DFT (PBEsol) run on ZnCdGa in P4/nmm, tetragonal finished: calculated band-gap energy = 0.00 eV
DFT-LDA run on Ag4CuAl3 in P2/m, monoclinic finished: calculated band-gap energy = 0.00 eV
WC run on MgAg2GeTe4(100) surface in I-42m, tetragonal, film thickness 15.8 Å finished: calculated band-gap energy = 0.34 eV
DFT (PBEsol) run on NaCuZrTe3(001) surface in Pnma, orthorhombic, film thickness 16.3 Å finished: calculated band-gap energy = 0.00 eV
DFT (PBEsol) run on Cu2HgSiTe4 in Pmn2_1, orthorhombic (remark: doubtful: the gap is so narrow that the bands may be crossed or inverted) finished: calculated band-gap energy = 0.09 eV
r2SCAN meta-GGA run on Nb2Te3 in P2_1/m, monoclinic finished: calculated band-gap energy = 0.00 eV
HSE06 hybrid DFT run on Mg2Au3Bi(110) surface in P4/mmm, tetragonal, film thickness 4.7 Å finished: calculated band-gap energy = 0.00 eV
r2SCAN-L run on Ru2RhCoAl4 in R3m, rhombohedral finished: calculated band-gap energy = 0.00 eV
HSE06 hybrid DFT run on In5Cl3I2 in C2/m finished: calculated band-gap energy = 1.86 eV
DFT (PBEsol) run on Ta2MoPt5 in Cmmm, orthorhombic finished: calculated band-gap energy = 0.00 eV
HISS run on Y6Ru5Ag, (001)-oriented film, approximately 7 Å thick, {110} in cubic notation, with rhodium replacing the outermost ruthenium finished: calculated band-gap energy = 0.00 eV
HSE12s run on Sc4ZrN5(010) surface in Immm, orthorhombic, film thickness 4.5 Å finished: calculated band-gap energy = 0.00 eV